Task: estimate the r2SCANh result for La2SeH4 in #166.
Answer: computed smallest direct gap 3.051 eV

Q: What does DFT (PBEsol) give for B7As3Sb4 in #146 (-1.2% isotropic strain within the (0001) plane)?
A: The orientationally averaged effective hole mass (harmonic average) is 0.235 mₑ, the E_strain is 4.566 meV atom⁻¹ and the mean in-plane normal stress in the tension-positive convention is -3.856 GPa.